In the lab, TlInSe2 (TlSe type, I4/mcm) shows a smallest direct gap of 1.36 eV (single crystal, forbidden direct transition fit, optical absorption). With r2SCAN+rVV10, we obtain for TlInSe2 (thallium indium diselenide) (I-4m2, #119) a calculated least direct gap of 1.48 eV.
Calculations on AlCuSi2O6 (C2/c, #15) with r²SCAN yield a net magnetic moment of 0.00 μB per atom.
With r2SCAN+U, we obtain for CdV2O10P2 (Fdd2, #43) a formation energy of -2.40 eV per atom.
With r2SCAN+rVV10, we obtain for ZnBeMgAs2 (P3m1, #156) a density of 4.63 g/cm³ and a cohesive energy of 3.08 eV/atom.
With r²SCAN, we obtain for Ni3HfH4 (R3m, #160) a net magnetic moment of 0.00 μB per atom.
With r²SCAN, we obtain for LaBaI4 (C2/c, #15) a net magnetic moment of 0.00 μB per atom.
Calculations on Sc2CI2 (R-3m, #166) with r2SCAN+rVV10 yield a net magnetic moment of 0.00 μB per atom.
Calculations on Rh2KAs2 (I4/mmm, #139) with r²SCAN yield a volume of 21.4 Å³ per atom.
With r²SCAN, we obtain for Ga4HgP4Se (R3m, #160) a volume of 21.7 Å³ per atom.
With HSE, we obtain for PdMn2Ba6Te3O18 (P-3m1, #164) a largest atomic moment of 4.24 μB and a magnetisation of 0.00 T.
Calculations on ScCuBa2S4 (Fddd, #70) with GGA-PBE yield a volume of 26.4 Å³ per atom.
Calculations on Li2BaMg(PO4)2 (P-3) with HSE yield a calculated band gap of 7.88 eV.
With r²SCAN, we obtain for Lu3MoO9B (P63, #173) a volume of 11.5 Å³ per atom.
Calculations on Re3O8 (P2/m) (no spin) with GGA-PBE yield a shear modulus of 109 GPa and a Young's modulus of 281 GPa.
Calculations on AlLiRb2F6 (Fm-3m, #225) with r²SCAN yield a bulk modulus of 51 GPa, a shear modulus of 18 GPa and a Young's modulus of 49 GPa.
Calculations on Na3TlP2O8 (C2/m, #12) with DD-r2SCANH with spin-orbit coupling yield a calculated band gap of 5.46 eV.
Calculations on NbLiN2 (C2/c, #15) with r2SCAN+rVV10 yield a density of 5.28 g/cm³, an energy above competing phases of -38 meV/atom and a cohesive energy of 5.68 eV/atom.
Calculations on perovskite KCoF3 (Pm-3m) (bands: r2scan) with constrained RPA (on r2SCAN's bands without spin) yield a repulsion U in the frontier d bands by constrained RPA of 8.6 eV, a Hund's coupling J in the frontier d bands by constrained RPA of 0.66 eV, a ratio U/W of the frontier d bands by constrained RPA of 2.71 and a ratio of the cost of moving an electron between two ions to its orbitals' spread by hopping of 5.60.
With HSE, we obtain for ReGaSi (P4/nmm) a calculated least direct gap of 1.29 eV.
Calculations on AuRb3Te (Cmcm, #63) with r2SCAN+rVV10 yield a density of 4.48 g/cm³, an energy above competing phases of 93 meV/atom and a cohesive energy of 2.49 eV/atom.
Calculations on FeF4 (iron tetrafluoride) (I4/m, #87) with r2SCAN+U+rVV10 yield a density of 3.67 g/cm³.
With r2SCAN+U, we obtain for Mo2Pr2O7 (I41/a, #88) (remark: 4f moments left out) a largest atomic moment of 1.18 μB, a magnetisation of 0.32 T and a lead of parallel spins over the best other order of 23 meV per magnetic atom.
With r2SCAN+rVV10, we obtain for Cr2CaSrO4 (P4/mmm, #123) a bulk modulus of 131 GPa.
Calculations on RbTe (Pmma, #51) with r2SCAN+rVV10 yield a formation energy of -1.00 eV per atom.